Calculated properties

compound  space group  system  functional  remark  result
SrMn$_{2}$Te$_{3}$ (strontium manganese telluride)  P$\bar{3}$m1, no. 164  -  LDA (VWN)  not the ground state  density of states within about 0.2 eV of the Fermi energy 0.290 states/eV per atom; spin polarisation of the electronic states near the Fermi level 19.42 %; largest local magnetic moment (spin contribution) 4.399 Bohr magnetons
La-Co-Zn compound LaCoZn$_{3}$  Pm$\bar{3}$m, no. 221  external pressure of 15 GPa  PBEsol  -  density of states within about 0.2 eV of the Fermi energy 0.753 states/eV per atom
Hf-Co compound Hf$_{2}$Co  I4/mcm, no. 140  -  HSE06  -  density of states within about 0.2 eV of the Fermi energy 0.718 states/eV per atom
Ca-Au-Zn compound Ca$_{2}$AuZn$_{2}$  Immm, no. 71  -  LDA  -  density of states within about 0.2 eV of the Fermi energy 0.597 states/eV per atom
Sr2CoGe  R3m  -  SG4  -  density of states within about 0.2 eV of the Fermi energy 1.035 states/eV per atom
Fe-Co-Pt-Ni compound Fe$_{5}$Co$_{2}$Pt$_{2}$Ni  P4mm, no. 99  -  BEEF-vdW  -  density of states within about 0.2 eV of the Fermi energy 0.801 states/eV per atom; spin polarisation of the electronic states near the Fermi level -59.20 %; largest local magnetic moment (spin contribution) 2.888 Bohr magnetons
Li$_{3}$NiH$_{6}$ (lithium nickel hydride)  C2/m, no. 12  -  MS1  -  density of states within about 0.2 eV of the Fermi energy 0.178 states/eV per atom
PdNiGe2  P4mm  on the lattice of PdNiSi2  revTPSS  -  density of states within about 0.2 eV of the Fermi energy 0.284 states/eV per atom; Fermi velocity averaged over the Fermi surface 6.675 10⁵ m/s
face-centered cubic gold  -  -  rSCAN  -  density of states within about 0.2 eV of the Fermi energy 0.271 states/eV per atom; Fermi velocity averaged over the Fermi surface 14.30 10⁵ m/s
Mo-Fe-Pt compound MoFe$_{2}$Pt$_{3}$  P4/mmm, no. 123  -  BLYP  -  density of states within about 0.2 eV of the Fermi energy 0.708 states/eV per atom; spin polarisation of the electronic states near the Fermi level -16.57 %; largest local magnetic moment (spin contribution) 2.870 Bohr magnetons
CaAuSb (calcium gold antimonide)  P6$_{3}$mc, no. 186  under biaxial strain of +2.4% in the (10$\bar{1}$0) plane, other dimensions fixed  WC  -  density of states within about 0.2 eV of the Fermi energy 0.046 states/eV per atom; strain energy per atom 12.17 meV atom⁻¹; ⟨σ$_{∥}$⟩ (tension positive) 3.158 GPa
Sr-Pd-Ni-Ga compound SrPdNiGa$_{5}$  Imm2, no. 44  under +4.5% shear between [100] and [001]  PBEsol  -  density of states within about 0.2 eV of the Fermi energy 0.301 states/eV per atom; strain energy per atom 4.364 meV atom⁻¹; shearing stress 1.785 GPa
PdO$_{2}$F$_{5}$  P1, no. 1  external pressure of 1.5 GPa  r2SCAN+rVV10  -  density of states within about 0.2 eV of the Fermi energy 0.680 states/eV per atom
WC$_{2}$ (tungsten carbide)  R$\bar{3}$m, no. 166  -  HSE03  -  density of states within about 0.2 eV of the Fermi energy 0.230 states/eV per atom; Fermi velocity averaged over the Fermi surface 10.39 10⁵ m/s; G$_{VRH}$ 173.5 GPa; isotropic Young's modulus in the Voigt–Reuss–Hill (VRH) scheme 456.5 GPa; single-crystal elastic constant C11 825.7 GPa; single-crystal elastic constant C12 165.6 GPa
Sr$_{2}$Cu$_{3}$O$_{5}$ (strontium copper oxide)  Cmmm, no. 65  under biaxial strain of +2% in the (010) plane, other dimensions fixed  BLYP  -  density of states within about 0.2 eV of the Fermi energy 0.324 states/eV per atom
Zr-Cd-Mg compound ZrCdMg$_{2}$  P4/mmm, no. 123  -  PBEsol  -  density of states within about 0.2 eV of the Fermi energy 0.808 states/eV per atom; Fermi velocity averaged over the Fermi surface 3.686 10⁵ m/s; G$_{VRH}$ 29.77 GPa; isotropic Young's modulus in the Voigt–Reuss–Hill (VRH) scheme 78.01 GPa; single-crystal elastic constant C11 85.76 GPa; single-crystal elastic constant C12 74.57 GPa
Mg2Fe2Ge2N  C2/m  +1.5% biaxial strain in the (010) plane  r2SCAN  -  density of states within about 0.2 eV of the Fermi energy 0.532 states/eV per atom; strain energy per atom 2.242 meV atom⁻¹; ⟨σ$_{∥}$⟩ (tension positive) 1.601 GPa
Tl-Sn compound Tl$_{5}$Sn$_{3}$  P4/mmm, no. 123  -  optB88-vdW  -  density of states within about 0.2 eV of the Fermi energy 0.516 states/eV per atom
Rh-Pd compound Rh$_{2}$Pd$_{3}$  R$\bar{3}$m, no. 166  external pressure of 8 GPa  r2SCAN  -  density of states within about 0.2 eV of the Fermi energy 1.609 states/eV per atom
2H-niobium disulfide  P6$_{3}$/mmc, no. 194  +2% uniaxial deformation along [11$\bar{2}$0], cell otherwise fixed  rMGGAC  -  density of states within about 0.2 eV of the Fermi energy 0.930 states/eV per atom
YNi$_{2}$Ge$_{2}$ (yttrium nickel germanide)  I4/mmm, no. 139  -  r2SCAN  -  density of states within about 0.2 eV of the Fermi energy 0.632 states/eV per atom
Ni2AgCu5  Pmm2  -3% uniaxial strain along [100], other dimensions held  PBEsol  -  density of states within about 0.2 eV of the Fermi energy 0.491 states/eV per atom; strain energy per atom 9.995 meV atom⁻¹; stress along the uniaxial loading direction (positive for tension) -9.619 GPa
Pd$_{2}$AgSb (palladium silver antimonide)  P4/mmm, no. 123  -  HSE06  -  density of states within about 0.2 eV of the Fermi energy 0.313 states/eV per atom; Fermi velocity averaged over the Fermi surface 9.006 10⁵ m/s
TiCo2IrSi5  P3m1  -  HSE03  -  density of states within about 0.2 eV of the Fermi energy 0.382 states/eV per atom
Cs$_{2}$NbBr$_{4}$I$_{2}$  I4/mmm, no. 139  -  vdW-DF-C09  doubtful: a missing or small moment may come from starting with too little spin, or none  density of states within about 0.2 eV of the Fermi energy 1.181 states/eV per atom
Co4Al3Si  P4/mmm  at 10 GPa  PBEsol+SOC  -  density of states within about 0.2 eV of the Fermi energy 0.529 states/eV per atom; largest local magnetic moment (spin contribution) 0.400 Bohr magnetons; max. abs. orbital moment on a single atom 0.012 Bohr magnetons
SnReSe$_{4}$ (tin rhenium selenide)  C2/m, no. 12  -  LDA  -  density of states within about 0.2 eV of the Fermi energy 0.830 states/eV per atom; spin polarisation of the electronic states near the Fermi level 21.50 %; largest local magnetic moment (spin contribution) 0.574 Bohr magnetons
Nb-Cr-Sn compound Nb$_{6}$Cr$_{2}$Sn  Imm2, no. 44  ε$_{biax}$ = -1.5% in the (001) plane  LDA  -  density of states within about 0.2 eV of the Fermi energy 1.038 states/eV per atom
Ba-Co-Sn compound BaCoSn$_{3}$  I4mm, no. 107  under +3.6% shear between [110] and [001]  HSE06  -  density of states within about 0.2 eV of the Fermi energy 0.340 states/eV per atom
Ti-Rh-Cu compound TiRhCu$_{2}$  I4/mmm, no. 139  -  BLYP  -  density of states within about 0.2 eV of the Fermi energy 0.477 states/eV per atom; Fermi velocity averaged over the Fermi surface 3.511 10⁵ m/s
LiAg3  Pm-3m  on the lattice of PtAg3  PBEsol  -  density of states within about 0.2 eV of the Fermi energy 0.276 states/eV per atom; Fermi velocity averaged over the Fermi surface 9.788 10⁵ m/s; G$_{VRH}$ 29.25 GPa; isotropic Young's modulus in the Voigt–Reuss–Hill (VRH) scheme 78.36 GPa; single-crystal elastic constant C11 102.6 GPa; single-crystal elastic constant C12 70.57 GPa
Ti-Co compound TiCo$_{5}$  Cm, no. 8  -  LDA  -  density of states within about 0.2 eV of the Fermi energy 1.101 states/eV per atom; spin polarisation of the electronic states near the Fermi level -20.18 %; largest local magnetic moment (spin contribution) 1.058 Bohr magnetons